Relaxed structures from a DFT study of EtOH adsorbed on bare Nb(110)

They can include metastable forms and reference structures, such as a clean host or a free molecule. Learned potentials proposed many of the starting structures, and made any amorphous part.

A slab (C2H6Nb64O), relaxed in r2SCAN+rVV10 with the first 32 atoms held:
73
Lattice="11.4108 0 0 -3.8036 10.7582 0 0 0 28" pbc="T T F"
Nb 0.951 1.345 5
Nb 3.804 1.345 5
Nb 6.656 1.345 5
Nb 9.509 1.345 5
Nb 0 4.034 5
Nb 2.853 4.034 5
Nb 5.705 4.034 5
Nb 8.558 4.034 5
Nb -0.951 6.724 5
Nb 1.902 6.724 5
Nb 4.755 6.724 5
Nb 7.607 6.724 5
Nb -1.902 9.413 5
Nb 0.951 9.413 5
Nb 3.804 9.413 5
Nb 6.656 9.413 5
Nb 0 0 7.329
Nb 2.853 0 7.329
Nb 5.705 0 7.329
Nb 8.558 0 7.329
Nb -0.951 2.689 7.329
Nb 1.902 2.689 7.329
Nb 4.755 2.689 7.329
Nb 7.607 2.689 7.329
Nb -1.902 5.379 7.329
Nb 0.951 5.379 7.329
Nb 3.804 5.379 7.329
Nb 6.656 5.379 7.329
Nb -2.853 8.069 7.329
Nb 0 8.069 7.329
Nb 2.853 8.069 7.329
Nb 5.705 8.069 7.329
Nb -0.005 4.034 9.647
Nb -0.955 6.729 9.649
Nb 7.614 6.72 9.648
Nb 6.663 9.414 9.649
Nb 0.956 1.346 9.656
Nb 3.806 1.346 9.661
Nb 6.657 1.346 9.663
Nb 9.504 1.344 9.658
Nb 2.866 4.031 9.667
Nb 5.704 4.036 9.666
Nb 8.559 4.025 9.656
Nb 1.896 6.732 9.69
Nb 4.757 6.717 9.688
Nb -1.901 9.425 9.654
Nb 0.95 9.415 9.665
Nb 3.789 9.414 9.673
Nb 0.863 5.393 11.843
Nb 5.8 8.062 11.841
Nb 0.003 0.004 11.901
Nb 2.823 0.031 11.904
Nb 8.538 0 11.891
Nb -0.949 2.691 11.898
Nb 1.933 2.686 11.89
Nb 4.744 2.71 11.905
Nb 7.641 2.666 11.903
Nb -1.892 5.365 11.895
Nb 6.672 5.37 11.902
Nb -2.852 8.087 11.894
Nb -0.028 8.096 11.902
Nb 1.915 10.745 11.9
Nb 3.844 5.355 11.97
Nb 2.801 8.098 11.978
O 3.378 6.715 13.884
H 4.284 6.925 14.18
H 1.585 6.09 14.623
C 2.528 6.433 15.057
H 1.881 8.464 15.301
H 2.995 5.606 15.595
C 2.352 7.673 15.888
H 3.308 8.039 16.268
H 1.711 7.447 16.743

A slab (C2H6Nb64O), relaxed in r2SCAN+rVV10 with the first 32 atoms held:
73
Lattice="11.4108 0 0 -3.8036 10.7582 0 0 0 28" pbc="T T F"
Nb 0.951 1.345 5
Nb 3.804 1.345 5
Nb 6.656 1.345 5
Nb 9.509 1.345 5
Nb 0 4.034 5
Nb 2.853 4.034 5
Nb 5.705 4.034 5
Nb 8.558 4.034 5
Nb -0.951 6.724 5
Nb 1.902 6.724 5
Nb 4.755 6.724 5
Nb 7.607 6.724 5
Nb -1.902 9.413 5
Nb 0.951 9.413 5
Nb 3.804 9.413 5
Nb 6.656 9.413 5
Nb 0 0 7.329
Nb 2.853 0 7.329
Nb 5.705 0 7.329
Nb 8.558 0 7.329
Nb -0.951 2.689 7.329
Nb 1.902 2.689 7.329
Nb 4.755 2.689 7.329
Nb 7.607 2.689 7.329
Nb -1.902 5.379 7.329
Nb 0.951 5.379 7.329
Nb 3.804 5.379 7.329
Nb 6.656 5.379 7.329
Nb -2.853 8.069 7.329
Nb 0 8.069 7.329
Nb 2.853 8.069 7.329
Nb 5.705 8.069 7.329
Nb 0.954 1.348 9.654
Nb 3.808 1.345 9.653
Nb 9.509 1.345 9.66
Nb 6.654 1.35 9.665
Nb -0.002 4.038 9.652
Nb 2.856 4.04 9.674
Nb 5.696 4.041 9.674
Nb 8.554 4.034 9.662
Nb -0.944 6.724 9.664
Nb 1.91 6.719 9.675
Nb 4.75 6.719 9.68
Nb 7.611 6.721 9.651
Nb -1.9 9.414 9.659
Nb 0.953 9.408 9.664
Nb 3.798 9.415 9.655
Nb 6.655 9.411 9.654
Nb 0.003 0.002 11.889
Nb 2.854 0.004 11.897
Nb 8.558 -0.001 11.896
Nb -0.949 2.692 11.896
Nb 1.912 2.706 11.86
Nb 4.768 2.681 11.878
Nb 7.643 2.667 11.909
Nb -1.902 5.378 11.901
Nb 0.932 5.386 11.879
Nb 6.676 5.373 11.875
Nb -0.033 8.094 11.911
Nb 2.841 8.083 11.883
Nb 5.706 8.06 11.855
Nb 8.557 8.069 11.898
Nb 1.902 10.756 11.9
Nb 3.799 5.373 12.107
O 3.865 5.498 14.344
H 4.562 6.099 14.642
H 2.592 4.076 15.01
H 4.872 3.072 15.051
C 3.434 4.628 15.429
C 4.545 3.713 15.874
H 5.408 4.277 16.236
H 3.07 5.267 16.237
H 4.193 3.073 16.686

A slab (C2H6Nb64O), relaxed in r2SCAN+rVV10 with the first 32 atoms held:
73
Lattice="11.4108 0 0 -3.8036 10.7582 0 0 0 28" pbc="T T F"
Nb 0.951 1.345 5
Nb 3.804 1.345 5
Nb 6.656 1.345 5
Nb 9.509 1.345 5
Nb 0 4.034 5
Nb 2.853 4.034 5
Nb 5.705 4.034 5
Nb 8.558 4.034 5
Nb -0.951 6.724 5
Nb 1.902 6.724 5
Nb 4.755 6.724 5
Nb 7.607 6.724 5
Nb -1.902 9.413 5
Nb 0.951 9.413 5
Nb 3.804 9.413 5
Nb 6.656 9.413 5
Nb 0 0 7.329
Nb 2.853 0 7.329
Nb 5.705 0 7.329
Nb 8.558 0 7.329
Nb -0.951 2.689 7.329
Nb 1.902 2.689 7.329
Nb 4.755 2.689 7.329
Nb 7.607 2.689 7.329
Nb -1.902 5.379 7.329
Nb 0.951 5.379 7.329
Nb 3.804 5.379 7.329
Nb 6.656 5.379 7.329
Nb -2.853 8.069 7.329
Nb 0 8.069 7.329
Nb 2.853 8.069 7.329
Nb 5.705 8.069 7.329
Nb 0.965 1.331 9.643
Nb 3.802 1.349 9.645
Nb 9.519 1.329 9.648
Nb 0.024 4.022 9.643
Nb 2.86 4.035 9.644
Nb -1.906 9.416 9.64
Nb 0.924 9.432 9.65
Nb 6.649 1.353 9.652
Nb 5.714 4.032 9.667
Nb 8.585 4.016 9.665
Nb -0.956 6.729 9.672
Nb 1.882 6.742 9.677
Nb 4.75 6.73 9.708
Nb 7.617 6.717 9.692
Nb 3.771 9.431 9.677
Nb 6.652 9.412 9.658
Nb 2.815 0.01 11.901
Nb 5.634 0.049 11.913
Nb 8.519 0.034 11.874
Nb -0.895 2.635 11.887
Nb 1.947 2.691 11.881
Nb 4.769 2.709 11.897
Nb 7.649 2.653 11.898
Nb -1.814 5.321 11.901
Nb 6.806 5.307 11.906
Nb 0.955 5.375 11.859
Nb -0.05 8.118 11.912
Nb 8.542 8.055 11.95
Nb 2.733 8.151 11.945
Nb 7.601 10.724 11.884
Nb 3.799 5.402 11.951
Nb 5.668 8.067 11.967
H 7.089 7.055 12.994
O 4.184 7.093 13.264
C 4.238 6.95 14.713
H 5.153 6.394 14.941
H 3.374 6.346 15.004
H 3.312 8.849 15.136
H 5.084 8.896 15.076
C 4.222 8.297 15.385
H 4.263 8.166 16.469

A slab (C2H6Nb64O), relaxed in rev-vdW-DF2 with the first 32 atoms held:
73
Lattice="11.4062 0 0 -3.8021 10.7539 0 0 0 27.9888" pbc="T T F"
Nb 0.951 1.345 4.998
Nb 3.803 1.345 4.998
Nb 6.653 1.345 4.998
Nb 9.505 1.345 4.998
Nb 0 4.032 4.998
Nb 2.852 4.032 4.998
Nb 5.703 4.032 4.998
Nb 8.555 4.032 4.998
Nb -0.951 6.721 4.998
Nb 1.901 6.721 4.998
Nb 4.753 6.721 4.998
Nb 7.604 6.721 4.998
Nb -1.901 9.409 4.998
Nb 0.951 9.409 4.998
Nb 3.803 9.409 4.998
Nb 6.653 9.409 4.998
Nb 0 0 7.326
Nb 2.852 0 7.326
Nb 5.703 0 7.326
Nb 8.555 0 7.326
Nb -0.951 2.688 7.326
Nb 1.901 2.688 7.326
Nb 4.753 2.688 7.326
Nb 7.604 2.688 7.326
Nb -1.901 5.377 7.326
Nb 0.951 5.377 7.326
Nb 3.803 5.377 7.326
Nb 6.653 5.377 7.326
Nb -2.852 8.066 7.326
Nb 0 8.066 7.326
Nb 2.852 8.066 7.326
Nb 5.703 8.066 7.326
Nb 0.956 1.345 9.663
Nb 3.805 1.346 9.668
Nb 6.653 1.346 9.67
Nb 9.501 1.344 9.664
Nb -0.004 4.033 9.654
Nb 2.864 4.029 9.669
Nb 5.7 4.037 9.673
Nb 8.553 4.026 9.664
Nb -0.952 6.725 9.655
Nb 1.898 6.727 9.686
Nb 4.752 6.716 9.689
Nb 7.609 6.718 9.655
Nb -1.897 9.419 9.661
Nb 0.952 9.41 9.67
Nb 3.788 9.411 9.676
Nb 6.661 9.41 9.655
Nb 0.007 0.004 11.905
Nb 2.83 0.026 11.909
Nb -0.95 2.691 11.902
Nb 1.926 2.691 11.898
Nb 4.742 2.713 11.911
Nb 7.63 2.671 11.908
Nb -1.896 5.367 11.901
Nb 0.882 5.386 11.855
Nb 6.663 5.379 11.911
Nb -2.844 8.079 11.901
Nb -0.016 8.081 11.909
Nb 5.787 8.066 11.852
Nb 1.913 10.739 11.906
Nb 4.738 10.75 11.898
Nb 3.834 5.359 11.976
Nb 2.805 8.087 11.98
O 3.411 6.731 13.907
H 4.339 6.946 14.176
H 1.627 6.102 14.69
C 2.577 6.473 15.106
H 1.907 8.516 15.296
H 3.064 5.663 15.669
C 2.394 7.739 15.906
H 3.355 8.13 16.272
H 1.756 7.53 16.778

A slab (C2H6Nb64O), relaxed in vdW-DF2 with the first 32 atoms held:
73
Lattice="11.7131 0 0 -3.9044 11.0433 0 0 0 28.742" pbc="T T F"
Nb 0.976 1.381 5.133
Nb 3.905 1.381 5.133
Nb 6.832 1.381 5.133
Nb 9.761 1.381 5.133
Nb 0 4.141 5.133
Nb 2.929 4.141 5.133
Nb 5.856 4.141 5.133
Nb 8.785 4.141 5.133
Nb -0.976 6.902 5.133
Nb 1.952 6.902 5.133
Nb 4.881 6.902 5.133
Nb 7.809 6.902 5.133
Nb -1.952 9.662 5.133
Nb 0.976 9.662 5.133
Nb 3.905 9.662 5.133
Nb 6.832 9.662 5.133
Nb 0 0 7.523
Nb 2.929 0 7.523
Nb 5.856 0 7.523
Nb 8.785 0 7.523
Nb -0.976 2.76 7.523
Nb 1.952 2.76 7.523
Nb 4.881 2.76 7.523
Nb 7.809 2.76 7.523
Nb -1.952 5.521 7.523
Nb 0.976 5.521 7.523
Nb 3.905 5.521 7.523
Nb 6.832 5.521 7.523
Nb -2.929 8.283 7.523
Nb 0 8.283 7.523
Nb 2.929 8.283 7.523
Nb 5.856 8.283 7.523
Nb 0.981 1.381 9.918
Nb 3.905 1.383 9.922
Nb 6.833 1.381 9.924
Nb 9.757 1.38 9.919
Nb -0.006 4.141 9.909
Nb 2.942 4.138 9.925
Nb 5.853 4.145 9.926
Nb 8.783 4.134 9.917
Nb -0.977 6.905 9.91
Nb 1.949 6.91 9.945
Nb 4.881 6.894 9.948
Nb 7.813 6.899 9.91
Nb -1.948 9.672 9.915
Nb 0.977 9.664 9.924
Nb 3.889 9.664 9.935
Nb 6.842 9.663 9.91
Nb 0.01 0.001 12.213
Nb 2.902 0.029 12.214
Nb 8.768 0.003 12.204
Nb 7.839 2.741 12.213
Nb 1.977 2.762 12.206
Nb 4.867 2.79 12.217
Nb 10.734 2.765 12.21
Nb -1.948 5.51 12.209
Nb 0.898 5.529 12.159
Nb 6.841 5.521 12.217
Nb -2.921 8.297 12.208
Nb -0.011 8.299 12.216
Nb 5.951 8.285 12.158
Nb 1.965 11.024 12.213
Nb 3.948 5.486 12.282
Nb 2.868 8.321 12.285
O 3.53 6.925 14.3
H 4.455 7.134 14.56
H 1.76 6.31 15.16
C 2.718 6.655 15.547
H 2.09 8.707 15.823
H 3.215 5.838 16.07
C 2.586 7.915 16.387
H 3.562 8.277 16.719
H 1.986 7.692 17.274

A slab (C2H6Nb64O), relaxed in rev-vdW-DF2 with the first 32 atoms held:
73
Lattice="11.4062 0 0 -3.8021 10.7539 0 0 0 27.9888" pbc="T T F"
Nb 0.951 1.345 4.998
Nb 3.803 1.345 4.998
Nb 6.653 1.345 4.998
Nb 9.505 1.345 4.998
Nb 0 4.032 4.998
Nb 2.852 4.032 4.998
Nb 5.703 4.032 4.998
Nb 8.555 4.032 4.998
Nb -0.951 6.721 4.998
Nb 1.901 6.721 4.998
Nb 4.753 6.721 4.998
Nb 7.604 6.721 4.998
Nb -1.901 9.409 4.998
Nb 0.951 9.409 4.998
Nb 3.803 9.409 4.998
Nb 6.653 9.409 4.998
Nb 0 0 7.326
Nb 2.852 0 7.326
Nb 5.703 0 7.326
Nb 8.555 0 7.326
Nb -0.951 2.688 7.326
Nb 1.901 2.688 7.326
Nb 4.753 2.688 7.326
Nb 7.604 2.688 7.326
Nb -1.901 5.377 7.326
Nb 0.951 5.377 7.326
Nb 3.803 5.377 7.326
Nb 6.653 5.377 7.326
Nb -2.852 8.066 7.326
Nb 0 8.066 7.326
Nb 2.852 8.066 7.326
Nb 5.703 8.066 7.326
Nb 0.962 1.332 9.65
Nb 0.022 4.022 9.65
Nb 2.86 4.032 9.648
Nb -1.904 9.411 9.646
Nb 3.801 1.348 9.651
Nb 9.514 1.329 9.655
Nb 6.648 1.351 9.659
Nb 5.711 4.03 9.671
Nb 8.577 4.017 9.669
Nb -0.955 6.725 9.676
Nb 1.885 6.736 9.679
Nb 4.749 6.727 9.712
Nb 7.613 6.714 9.696
Nb 0.926 9.426 9.656
Nb 3.773 9.425 9.68
Nb 6.651 9.406 9.662
Nb 2.815 0.006 11.904
Nb 5.64 0.043 11.916
Nb 8.52 0.025 11.884
Nb -0.901 2.64 11.891
Nb 1.942 2.693 11.886
Nb 4.767 2.708 11.903
Nb 7.641 2.655 11.902
Nb -1.822 5.323 11.906
Nb 6.789 5.308 11.917
Nb 0.961 5.372 11.871
Nb -0.045 8.107 11.916
Nb 2.737 8.141 11.948
Nb 7.594 10.717 11.89
Nb 3.807 5.394 11.958
Nb 8.546 8.048 11.951
Nb 5.669 8.062 11.973
H 7.088 7.056 13.007
O 4.173 7.095 13.286
C 4.221 6.974 14.744
H 3.326 6.404 15.045
H 5.12 6.381 14.983
H 3.364 8.923 15.139
H 5.149 8.901 15.083
C 4.258 8.335 15.4
H 4.292 8.217 16.494

A slab (C2H6Nb64O), relaxed in vdW-DF2 with the first 32 atoms held:
73
Lattice="11.7131 0 0 -3.9044 11.0433 0 0 0 28.742" pbc="T T F"
Nb 0.976 1.381 5.133
Nb 3.905 1.381 5.133
Nb 6.832 1.381 5.133
Nb 9.761 1.381 5.133
Nb 0 4.141 5.133
Nb 2.929 4.141 5.133
Nb 5.856 4.141 5.133
Nb 8.785 4.141 5.133
Nb -0.976 6.902 5.133
Nb 1.952 6.902 5.133
Nb 4.881 6.902 5.133
Nb 7.809 6.902 5.133
Nb -1.952 9.662 5.133
Nb 0.976 9.662 5.133
Nb 3.905 9.662 5.133
Nb 6.832 9.662 5.133
Nb 0 0 7.523
Nb 2.929 0 7.523
Nb 5.856 0 7.523
Nb 8.785 0 7.523
Nb -0.976 2.76 7.523
Nb 1.952 2.76 7.523
Nb 4.881 2.76 7.523
Nb 7.809 2.76 7.523
Nb -1.952 5.521 7.523
Nb 0.976 5.521 7.523
Nb 3.905 5.521 7.523
Nb 6.832 5.521 7.523
Nb -2.929 8.283 7.523
Nb 0 8.283 7.523
Nb 2.929 8.283 7.523
Nb 5.856 8.283 7.523
Nb 0.989 1.367 9.906
Nb 3.902 1.385 9.908
Nb 6.827 1.388 9.915
Nb 9.77 1.365 9.909
Nb 0.022 4.13 9.904
Nb 2.937 4.141 9.903
Nb 5.864 4.14 9.926
Nb 8.807 4.125 9.924
Nb -0.981 6.907 9.932
Nb 1.935 6.919 9.936
Nb 7.816 6.896 9.948
Nb -1.957 9.664 9.903
Nb 0.951 9.68 9.912
Nb 3.873 9.678 9.936
Nb 6.829 9.658 9.917
Nb 4.876 6.908 9.969
Nb 2.885 0.004 12.209
Nb 5.791 0.042 12.221
Nb 8.751 0.022 12.185
Nb -0.926 2.711 12.196
Nb 7.848 2.731 12.211
Nb 2 2.77 12.192
Nb 4.897 2.795 12.209
Nb -1.868 5.463 12.21
Nb 0.987 5.515 12.173
Nb 6.979 5.453 12.222
Nb -0.048 8.324 12.222
Nb 7.798 10.999 12.196
Nb 3.908 5.537 12.266
Nb 5.819 8.281 12.284
Nb 8.757 8.262 12.264
Nb 2.799 8.373 12.255
H 7.259 7.251 13.316
O 4.268 7.292 13.628
C 4.303 7.147 15.109
H 5.196 6.564 15.344
H 3.416 6.571 15.386
H 5.206 9.079 15.524
H 3.432 9.086 15.562
C 4.322 8.502 15.808
H 4.345 8.346 16.89
